With DFT-PBEsol, we obtain for hexagonal zirconium gallium tin carbide (Zr4GaSnC2) (space group No. 187) a volume of 17.1 Å³/atom.
Calculations on trigonal ordered Cd0.5Zn0.5Te (space group No. 156) with PET-OMat-S (machine-learned potential) yield a volume of 32.9 Å³/atom.
Calculations on Mo2GaC (space group P-6m2) with DFT-r2SCAN yield a volume of 13.1 Å³/atom.
With DFT-PBEsol, we obtain for triclinic ordered CuAlS0.5Se1.5 (space group No. 1) a volume of 20.4 Å³/atom.
Calculations on triclinic C10H10AuN2Se8 (space group No. 2) with rVV10 yield a volume of 14.8 Å³/atom.
With DFT-PBEsol, we obtain for La2Pt2O7 (space group Fd-3m) a volume of 13.1 Å³/atom.
Calculations on trigonal ordered Hf0.75Ti0.25Se1.25Te0.75 (space group No. 156) (+0.8% uniaxial strain along [1-100]) with rev-vdW-DF2 yield a volume of 26.0 Å³/atom.
With DFT-PBEsol, we obtain for monoclinic Rh-Ni compound Rh2Ni (space group No. 12) a volume of 12.6 Å³/atom.
With DFT-HSE06, we obtain for Sr6IrO (space group P-31m) a volume of 40.5 Å³/atom.
Calculations on monoclinic CoNi7Si2Ge2 (space group No. 6) with DFT-r2SCAN yield a volume of 11.1 Å³/atom.
With DFT-PBEsol, we obtain for orthorhombic LuHfNO2 (space group No. 74) (at 2.5 GPa) a volume of 12.4 Å³/atom.
With PET-OMAD-S (machine-learned potential), we obtain for Sc3Ga2Al3As8 (space group Cmm2) a volume of 24.6 Å³/atom.